crystal & symmetry & functional & result \\
\hline
In5Ga3Se6S2 & P3m1 & PET-MAD-S 1.6+D3(BJ) (machine-learned potential) & Hill-averaged shear modulus GH 17.39 GPa; Young's modulus E in the Hill approximation 44.09 GPa; single-crystal elastic constant C11 81.15 GPa; single-crystal elastic constant C12 26.20 GPa; single-crystal elastic constant C13 11.46 GPa; single-crystal elastic constant C33 42.98 GPa \\
TaCaO3 & Pm-3m, cubic & MACE-MPA-0 (machine-learned potential) & Hill-averaged shear modulus GH 56.75 GPa; Young's modulus E in the Hill approximation 155.1 GPa; single-crystal elastic constant C11 380.8 GPa; single-crystal elastic constant C12 100.0 GPa; single-crystal elastic constant C44 27.66 GPa; Poisson's ratio νH in the Hill approximation 0.366 \\
Ni2Pd & P-3m1, trigonal & EAM (force field) & Hill-averaged shear modulus GH 53.34 GPa; Young's modulus E in the Hill approximation 142.5 GPa; single-crystal elastic constant C11 233.2 GPa; single-crystal elastic constant C12 108.4 GPa; single-crystal elastic constant C13 92.01 GPa; single-crystal elastic constant C33 248.2 GPa \\
HgZnS2 & P3m1 & MACE-MPA-0 (machine-learned potential) & Hill-averaged shear modulus GH 20.85 GPa; Young's modulus E in the Hill approximation 55.73 GPa; single-crystal elastic constant C11 81.95 GPa; single-crystal elastic constant C12 44.50 GPa; single-crystal elastic constant C13 37.29 GPa; single-crystal elastic constant C33 110.3 GPa \\